Calculations on isolated Cu atom on free-standing monolayer h-BN with a tetravacancy (one N and its 3 neighbours removed) whose 6 rim sites are occupied by O (at the energy maximum along the penetration reaction coordinate) with r²SCAN+rVV10 yield an out-of-plane distance from the centre plane of the sheet of 0.00 angstrom, a net Bader charge of Cu of 0.19 e, a μ_Cu (Hirshfeld) of 0.56 Bohr magnetons, a net magnetic moment (spin) of 1 Bohr magnetons, a shortest Cu–O distance d_min of 2.56 angstrom and a shortest Cu–B distance d_min of 2.94 angstrom. Calculations on the reaction Ge2H6(g) + H* → GeH3* + GeH4(g) (exchange with a surface group; the molecule's Ge atom gives one of its own H atoms to the leaving group, and takes the surface's) at a surface Si atom that is rebonded to a step on Si(001)-(2×1):H with rebonded SB steps (4.73 nm² supercell) with ωB97M-V//r²SCAN+rVV10 with a CCSD(T) cluster correction (remark: not checked against measurements; the saddle covers only part of the step) yield an activation barrier relative to the adsorbed state of 1.72 eV, a transition-state energy relative to the separated reactants of 1.23 eV, a reverse activation barrier measured from the adsorbed final state of 1.70 eV and an overall barrier height, largest energy difference between any state and a later, higher one, counting desorption of 1.72 eV. With RPBE, we obtain for pseudomorphic Cu on Rh(100) (remark: the same calculation in r2SCAN+rVV10 missed its lab check on wetting) an energy change per atom on transferring metal from its unstrained bulk to monolayer 1 (negative when it wets) of -0.32 eV, an energy cost per atom of growing monolayer 2 from strain-free bulk metal of 0.01 eV, an energy cost per atom of growing monolayer 3 from strain-free bulk metal of 0.00 eV, a change in surface energy on adding the first monolayer, relative to the bulk metal of -0.69 J/m², an average energy per atom to desorb the whole first monolayer as free atoms of 3.36 eV and an E_buried − E_overlayer per film atom, for the first monolayer under the top substrate layer of 0.58 eV. Calculations on P_Ga in zinc-blende GaSb (uncharged) with r²SCAN (remark: rough, as its electronic state depends on the k-points) yield a shortest P–Sb interatomic distance of 2.67 angstrom, a k_stretch(P–Sb) for the nearest Sb of 4.0 eV/Å², an interatomic distance r between P and its 2nd–4th closest Sb atoms of 2.72 angstrom and a k_stretch(P–Sb) for the 2nd–4th closest Sb atoms to P of 2.7 eV/Å². Calculations on single Sc atom on freestanding pristine monolayer 1T-ZrS2 with rev-vdW-DF2 on r²SCAN+rVV10 geometries (remark: not checked against measurements; assumes that the spin changes freely) yield a ΔE‡ for passage through the sheet, relative to the landing site of 2.61 eV. Calculations on the reaction CoBr3(g) → CoBr2(g) + Br(g) with r²SCAN-D4//ωB97X-D3(BJ) (remark: not checked against measurements) yield a bond strength (BDE, 0 K) of 2.09 eV. Calculations on the reaction N-AlMeCl* + NH3 → N-AlCl(NH2)* + CH4 (co-reactant's ligand exchange; following N-H* + AlMe2Cl → N-AlMeCl* + CH4; the grafted Al is bonded to one N and two NH2 of the surface) on β-phase Si3N4(0001) with surface group densities of 6.0 nm⁻² (NH2) and 6.0 nm⁻² (NH) (1.50 nm² supercell) with ωB97M-V//r²SCAN+rVV10 (remark: r2SCAN+rVV10 missed its lab check on barriers) yield an activation barrier relative to the adsorbed state of 1.61 eV, a transition-state energy relative to the separated reactants of 1.22 eV and a barrier for the back reaction out of an intermediate of 2.63 eV. With LAK, we obtain for IrYGe (Pnma, #62) (after r2SCAN structural relaxation, unit cell with b < a < c) a G/A (ballistic) across (111) of 0.262 ×10¹⁵ S/m². Calculations on the gas-phase reaction Ca(iPr-amd)2 → Ca(iPr-amd) + iPr-amd (iPr-amd: N,N'-diisopropylacetamidinato) with PBE0-D3(BJ) (remark: not checked against measurements) yield a bond dissociation enthalpy at 298 K of 413.5 kJ mol⁻¹ and a molar reaction entropy Δ_rS_m at 298 K and 1 bar of 202 J/(mol K). Calculations on a Zn atom (neighbours O at 1.90, 1.91, 1.92 and 2.21 Å; nearest metal Zn at 2.91 Å) in reduced-density amorphous InGaZnO4 (ρ = 4.75 g cm⁻³) (quenched sample no. 2, free of defects) with r²SCAN ΔSCF (remark: not checked against measurements; a learned potential made the glass) yield a zinc 2p core-level binding energy minus its mean value in the film without defects of -0.21 eV. With RPBE + Boltzmann transport, we obtain for RuSb (Pnma) (remark: the same calculation in r2SCAN missed its lab check; the mean free path is too short for Boltzmann transport to be reliable) a ρa(673 K), phonon-limited of 246 uOhm cm, an electron-phonon resistivity at 673 K along [010] of 83.4 uOhm cm, a c-axis phonon-limited resistivity at 673 K of 172 uOhm cm and a phonon-limited electrical resistivity at 673 K, averaged over directions of 137 uOhm cm. With r²SCAN+rVV10, we obtain for the reaction Hf(NEtMe)4 → C12H31HfN4* + H* (by C-H scission; Hf(NEtMe)4 = tetrakis(ethylmethylamido)hafnium) at a full inhibitor layer of acetic acid (bound by AcOH → C2H3O2* + ½ H2; 6.7 per nm²), less one molecule per cell, on bare Cu(111) (1.48 nm² cell) (remark: an unconfirmed saddle; the inhibitors move aside, over an unknown barrier) a Bader charge of the reacting Cu atom at the transition state of 0.10 e, a Bader charge of the reacting C atom at the transition state of 0.54 e and a Bader charge of the reacting H atom at the transition state of -0.24 e. Calculations on In2PtBa (Cmcm, #63) (r2SCAN-relaxed structure, a < c < b) with LAK + Boltzmann transport with a constant mean free path (remark: not checked against measurements) yield a three-axis average of the transverse orbital MR at a field-mean free path product of 100 T nm of 1.3 %, a three-axis average of the transverse orbital MR at a field-mean free path product of 1000 T nm of 35 %, an orbital Δρ∥/ρ0 averaged over three axes at Bℓ = 100 T·nm of 0.44 % and an orbital Δρ∥/ρ0 averaged over three axes at Bℓ = 1000 T·nm of 11 %. Calculations on F_C in 4H-SiC (4H polytype, charge +2, spin 1/2, on the quasi-cubic site of C, about Cs symmetry, nucleus: Si with 4 C at 1.88 to 1.89 Å, 3.14 Å from the atom with the most spin) with PBEsol on HSE06 geometries (remark: this charge is never the stable one) yield a Voronoi spin population of the atom of 0.018 electrons. Calculations on monoclinic Hf0.5Zr0.5O2, space group P21/c, with Ti substituted on 6.25% of the cation sublattice (Hf15Zr15Ti2O64 SQS supercell, one configuration, matched to the polar phase's (111) plane at +2% biaxial strain, own lowest-energy orientation) with PBEsol (remark: not checked against measurements) yield an energy above the polar Pca2_1 film of -21.1 meV per formula unit. With r²SCAN+rVV10, we obtain for a freestanding (100)-oriented film of θ-phase Al2O3 (C2/m, 6 cation layers thick) (planes indexed in a 11.8 × 2.9 × 5.6 Å lattice, (2×1) surface mesh, loading of 3 HF/33 Å² on each face) (remark: not checked against measurements) a surface energy σ (mean of both faces, relative to the crystal and free HF at 0 K) of -0.65 J/m², a ΔE vs. bulk α phase (R-3c) + free HF at 0 K of -33.9 meV per cation, an energy of the crystal that it was cut from relative to the bulk α (corundum, R-3c) phase of 76.9 meV per cation and a ΔE_ads per HF vs. the bare slab (exothermic if negative) of -1.120 eV.